When orthorhombic VCoGe (No. 62) is calculated with DFT (r2SCAN), the root-mean-square Fermi velocity is 1.14 10⁵ m/s. When monoclinic TiTaMo (No. 12) is calculated with DFT (r2SCAN), the root-mean-square Fermi velocity is 3.45 10⁵ m/s, the plasma frequency along a is 4.19 eV, the plasma frequency along b is 3.93 eV and the plasma frequency along c is 4.55 eV.